{"formula": "gaseous TaCl4I", "case": "name: tetrachloroiodotantalum", "xc": "binary-encounter-Bethe (BEB) theory on Hartree-Fock orbitals with an ωB97M-V threshold", "remark": "not checked against measurements; Hartree-Fock's electronic state may differ from DFT's", "ionization rate constant Kiz for Maxwellian electrons at Te = 2 eV [m³/s]": 4.2e-16, "ionization rate constant Kiz for Maxwellian electrons at Te = 3 eV [m³/s]": 3.8e-15, "ionization rate constant Kiz for Maxwellian electrons at Te = 5 eV [m³/s]": 2.7e-14, "ionization rate constant Kiz for Maxwellian electrons at Te = 10 eV [m³/s]": 1.4e-13}
{"formula": "gaseous W(OH)3", "case": "name: trihydroxotungsten", "xc": "binary-encounter-Bethe (BEB) theory on Hartree-Fock orbitals with an ωB97M-V threshold", "remark": "not checked against measurements; Hartree-Fock's electronic state may differ from DFT's; a ground state's spin is unsure", "ionization rate constant Kiz for Maxwellian electrons at Te = 2 eV [m³/s]": 4.9e-16, "ionization rate constant Kiz for Maxwellian electrons at Te = 3 eV [m³/s]": 2.9e-15, "ionization rate constant Kiz for Maxwellian electrons at Te = 5 eV [m³/s]": 1.5e-14, "ionization rate constant Kiz for Maxwellian electrons at Te = 10 eV [m³/s]": 7.1e-14}
{"formula": "gaseous GeMeF", "case": "name: fluoro(methyl)germanium", "xc": "binary-encounter-Bethe (BEB) theory on Hartree-Fock orbitals with an ωB97M-V threshold", "remark": "not checked against measurements", "ionization rate constant Kiz for Maxwellian electrons at Te = 2 eV [m³/s]": 2.4e-16, "ionization rate constant Kiz for Maxwellian electrons at Te = 3 eV [m³/s]": 1.7e-15, "ionization rate constant Kiz for Maxwellian electrons at Te = 5 eV [m³/s]": 9.8e-15, "ionization rate constant Kiz for Maxwellian electrons at Te = 10 eV [m³/s]": 4.9e-14}
{"formula": "gaseous BeBr", "case": "name: beryllium monobromide", "xc": "binary-encounter-Bethe (BEB) theory on Hartree-Fock orbitals with an ωB97M-V threshold", "remark": "not checked against measurements", "ionization rate constant Kiz for Maxwellian electrons at Te = 2 eV [m³/s]": 3.6e-16, "ionization rate constant Kiz for Maxwellian electrons at Te = 3 eV [m³/s]": 2.4e-15, "ionization rate constant Kiz for Maxwellian electrons at Te = 5 eV [m³/s]": 1.3e-14, "ionization rate constant Kiz for Maxwellian electrons at Te = 10 eV [m³/s]": 5.6e-14}
{"formula": "gaseous CCl2", "case": "name: dichloromethylene", "xc": "binary-encounter-Bethe (BEB) theory on Hartree-Fock orbitals with an ωB97M-V threshold", "remark": "not checked against measurements", "ionization rate constant Kiz for Maxwellian electrons at Te = 2 eV [m³/s]": 1.6e-16, "ionization rate constant Kiz for Maxwellian electrons at Te = 3 eV [m³/s]": 1.4e-15, "ionization rate constant Kiz for Maxwellian electrons at Te = 5 eV [m³/s]": 9.5e-15, "ionization rate constant Kiz for Maxwellian electrons at Te = 10 eV [m³/s]": 5.2e-14}
{"formula": "gaseous NbF5(C2H4)", "case": "name: (ethylene)pentafluoroniobium", "xc": "binary-encounter-Bethe (BEB) theory on Hartree-Fock orbitals with an ωB97M-V threshold", "remark": "not checked against measurements; Hartree-Fock's electronic state may differ from DFT's", "ionization rate constant Kiz for Maxwellian electrons at Te = 2 eV [m³/s]": 5e-17, "ionization rate constant Kiz for Maxwellian electrons at Te = 3 eV [m³/s]": 6.3e-16, "ionization rate constant Kiz for Maxwellian electrons at Te = 5 eV [m³/s]": 6.4e-15, "ionization rate constant Kiz for Maxwellian electrons at Te = 10 eV [m³/s]": 5e-14}
{"formula": "gaseous Sn(allyl)Me3", "case": "name: (allyl)trimethyltin", "xc": "binary-encounter-Bethe (BEB) theory on Hartree-Fock orbitals with an ωB97M-V threshold", "remark": "not checked against measurements", "ionization rate constant Kiz for Maxwellian electrons at Te = 2 eV [m³/s]": 6.4e-16, "ionization rate constant Kiz for Maxwellian electrons at Te = 3 eV [m³/s]": 4.6e-15, "ionization rate constant Kiz for Maxwellian electrons at Te = 5 eV [m³/s]": 2.8e-14, "ionization rate constant Kiz for Maxwellian electrons at Te = 10 eV [m³/s]": 1.4e-13}
{"formula": "gaseous Mg(allyl)2", "case": "name: bis(allyl)magnesium", "xc": "binary-encounter-Bethe (BEB) theory on Hartree-Fock orbitals with an ωB97M-V threshold", "remark": "not checked against measurements", "ionization rate constant Kiz for Maxwellian electrons at Te = 2 eV [m³/s]": 1.3e-15, "ionization rate constant Kiz for Maxwellian electrons at Te = 3 eV [m³/s]": 7e-15, "ionization rate constant Kiz for Maxwellian electrons at Te = 5 eV [m³/s]": 3.3e-14, "ionization rate constant Kiz for Maxwellian electrons at Te = 10 eV [m³/s]": 1.4e-13}
{"formula": "gaseous Cr(CO)4", "case": "name: tetracarbonylchromium", "xc": "binary-encounter-Bethe (BEB) theory on Hartree-Fock orbitals with an ωB97M-V threshold", "remark": "not checked against measurements; Hartree-Fock's electronic state may differ from DFT's", "ionization rate constant Kiz for Maxwellian electrons at Te = 2 eV [m³/s]": 4.1e-16, "ionization rate constant Kiz for Maxwellian electrons at Te = 3 eV [m³/s]": 2.5e-15, "ionization rate constant Kiz for Maxwellian electrons at Te = 5 eV [m³/s]": 1.4e-14, "ionization rate constant Kiz for Maxwellian electrons at Te = 10 eV [m³/s]": 7.7e-14}
{"formula": "gaseous HfF2(NH3)", "case": "name: amminedifluorohafnium", "xc": "binary-encounter-Bethe (BEB) theory on Hartree-Fock orbitals with an ωB97M-V threshold", "remark": "not checked against measurements; Hartree-Fock's electronic state may differ from DFT's; the spin-orbit correction may lower a closed shell slightly too much", "ionization rate constant Kiz for Maxwellian electrons at Te = 2 eV [m³/s]": 2e-15, "ionization rate constant Kiz for Maxwellian electrons at Te = 3 eV [m³/s]": 7.7e-15, "ionization rate constant Kiz for Maxwellian electrons at Te = 5 eV [m³/s]": 2.7e-14, "ionization rate constant Kiz for Maxwellian electrons at Te = 10 eV [m³/s]": 8.8e-14}
{"formula": "gaseous SiMe3(tBu)", "case": "name: (tert-butyl)trimethylsilane", "xc": "binary-encounter-Bethe (BEB) theory on Hartree-Fock orbitals with an ωB97M-V threshold", "remark": "not checked against measurements", "ionization rate constant Kiz for Maxwellian electrons at Te = 2 eV [m³/s]": 3.9e-16, "ionization rate constant Kiz for Maxwellian electrons at Te = 3 eV [m³/s]": 3.6e-15, "ionization rate constant Kiz for Maxwellian electrons at Te = 5 eV [m³/s]": 2.6e-14, "ionization rate constant Kiz for Maxwellian electrons at Te = 10 eV [m³/s]": 1.5e-13}
{"formula": "gaseous GeMe4", "case": "name: tetramethylgermane", "xc": "binary-encounter-Bethe (BEB) theory on Hartree-Fock orbitals with an ωB97M-V threshold", "remark": "not checked against measurements", "ionization rate constant Kiz for Maxwellian electrons at Te = 2 eV [m³/s]": 4.1e-16, "ionization rate constant Kiz for Maxwellian electrons at Te = 3 eV [m³/s]": 3.3e-15, "ionization rate constant Kiz for Maxwellian electrons at Te = 5 eV [m³/s]": 2.2e-14, "ionization rate constant Kiz for Maxwellian electrons at Te = 10 eV [m³/s]": 1.1e-13}
{"formula": "gaseous GeH2Me2", "case": "name: dimethylgermane", "xc": "binary-encounter-Bethe (BEB) theory on Hartree-Fock orbitals with an ωB97M-V threshold", "remark": "not checked against measurements", "ionization rate constant Kiz for Maxwellian electrons at Te = 2 eV [m³/s]": 1.9e-16, "ionization rate constant Kiz for Maxwellian electrons at Te = 3 eV [m³/s]": 1.8e-15, "ionization rate constant Kiz for Maxwellian electrons at Te = 5 eV [m³/s]": 1.3e-14, "ionization rate constant Kiz for Maxwellian electrons at Te = 10 eV [m³/s]": 7e-14}
{"formula": "gaseous As(NMe2)3", "case": "name: tris(dimethylamino)arsine", "xc": "binary-encounter-Bethe (BEB) theory on Hartree-Fock orbitals with an ωB97M-V threshold", "remark": "not checked against measurements", "ionization rate constant Kiz for Maxwellian electrons at Te = 2 eV [m³/s]": 9.7e-16, "ionization rate constant Kiz for Maxwellian electrons at Te = 3 eV [m³/s]": 6.2e-15, "ionization rate constant Kiz for Maxwellian electrons at Te = 5 eV [m³/s]": 3.6e-14, "ionization rate constant Kiz for Maxwellian electrons at Te = 10 eV [m³/s]": 1.8e-13}
{"formula": "gaseous CMe", "case": "name: methylcarbon", "xc": "binary-encounter-Bethe (BEB) theory on Hartree-Fock orbitals with an ωB97M-V threshold", "remark": "not checked against measurements", "ionization rate constant Kiz for Maxwellian electrons at Te = 2 eV [m³/s]": 1.8e-16, "ionization rate constant Kiz for Maxwellian electrons at Te = 3 eV [m³/s]": 1.2e-15, "ionization rate constant Kiz for Maxwellian electrons at Te = 5 eV [m³/s]": 7e-15, "ionization rate constant Kiz for Maxwellian electrons at Te = 10 eV [m³/s]": 3.5e-14}
{"formula": "gaseous WO2F", "case": "name: fluorodioxotungsten", "xc": "binary-encounter-Bethe (BEB) theory on Hartree-Fock orbitals with an ωB97M-V threshold", "remark": "not checked against measurements; Hartree-Fock's electronic state may differ from DFT's", "ionization rate constant Kiz for Maxwellian electrons at Te = 2 eV [m³/s]": 6.4e-17, "ionization rate constant Kiz for Maxwellian electrons at Te = 3 eV [m³/s]": 6.7e-16, "ionization rate constant Kiz for Maxwellian electrons at Te = 5 eV [m³/s]": 5.6e-15, "ionization rate constant Kiz for Maxwellian electrons at Te = 10 eV [m³/s]": 3.7e-14}